Mg2Hg3Se4Te [Imm2] by DFT-HSE06 => atomic volume 29.5 A^3/atom
rhombohedral ordered Sn₀.₅Si₀.₁₂₅Ge₀.₃₇₅ [R3m] by DFT-r2SCAN => atomic volume 28.5 A^3/atom
orthorhombic Cd₂Zn₂S₃Se [Pmm2] by CAM-B3LYP => strong optical absorption onset E_onset at 10 μm⁻¹ 5.230 eV, R at 589 nm 12.29 %, n at 589 nm 2.080, imaginary part of the refractive index at 589 nm 0.000, n at 193 nm 2.641, imaginary part of the refractive index at 193 nm 0.283
trigonal Sn₂TiO₆ [P312] by MACE-MPA-0 (machine-learned potential) (remark: doubtful: a label or description may not fit the structure that was computed) => E − E(P-31m order, 67% unlike pairs) -45.94 meV per atom
orthorhombic BAlPSb [I2₁2₁2₁] by DFT-HSE06 (remark: doubtful: it includes the strain energy of another functional's geometry) => energy relative to the P-4m2 ordering -32.12 meV per atom
MnFe4Co2Pd [P4/mmm] by DFT-HSE06 (remark: doubtful: it includes the strain energy of another functional's geometry) => energy relative to the I4/mmm ordering 29.33 meV per atom
tetragonal ZnPd₄Co [P4/mmm] by rVV10 => bulk modulus B 157 GPa
In4N3P [Cm] by DFT-r2SCAN => atomic volume 17.8 A^3/atom